r2SCAN-D4/SMD//B3LYP-D4 run on H3PO4-mediated Sn–O bond scission in the SnO model cluster Sn(OH)-OSnOH in water, 3 additional explicit water molecules, 1 M etchant, pathway in which the metal first binds the incoming group (remark: this method missed its lab check; rough, as its top isn't a saddle; the metal has fewer neighbors than in many solids, so may react far more easily than its film; the metal may hold too few waters; ωB97M-V's barriers on metals are below measured ones; forms with a further bridge, which can be much lower, were left out) finished: effective activation Gibbs energy at 25 °C (maximum rise above the lowest preceding minimum, reactants included) = 22.3 kJ mol⁻¹, log10 of the Eyring rate constant per bond (s⁻¹) at 25 °C and 1 M etchant = 8.9
ωB97M-V/SMD//B3LYP-D4 run on aqueous cleavage of the Hf-N bond of Hf(NH2)3-NHHf(NH2)3 (a cluster model of a nitrogen-rich nitride of Hf) by F⁻, +3 explicit H₂O, c(etchant) = 1 mol/L, metal first coordinates the entering group, alternative to the most favorable path found (remark: this method missed its lab check; rough, as a constrained structure stands in for a saddle; the metal has fewer neighbors than in many solids, so may react far more easily than its film; the metal may hold too few waters; ωB97M-V's barriers on metals are below measured ones; forms with a further bridge, which can be much lower, were left out) finished: effective activation Gibbs energy at 25 °C (maximum rise above the lowest preceding minimum, reactants included) = 68.9 kJ mol⁻¹
PBE0-D3(BJ)/SMD//B3LYP-D4 run on aqueous-phase Si–Br cleavage through HF attack on a Si(SiH3)3–Br cluster representing silicon after halogen etching, associative pathway, 3 additional explicit waters, etchant concentration 1 mol/L (remark: this method missed its lab check) finished: effective activation Gibbs energy at 25 °C (maximum rise above the lowest preceding minimum, reactants included) = 34.2 kJ mol⁻¹, log10 of the Eyring rate constant per bond (s⁻¹) at 25 °C and 1 M etchant = 6.8
PBE0-D3(BJ)/SMD//B3LYP-D4 run on HF2⁻-mediated cleavage of the Si–N bond in the Si-rich SiN_x cluster Si(SiH3)2(NH2)–NHSiH3 in aqueous solution, 3 additional explicit water molecules, 1 M etchant, associative pathway, not the lowest path found (remark: this method missed its lab check; ωB97M-V's Si-N barriers are far below those from measured etch rates) finished: effective activation Gibbs energy at 25 °C (maximum rise above the lowest preceding minimum, reactants included) = 58.3 kJ mol⁻¹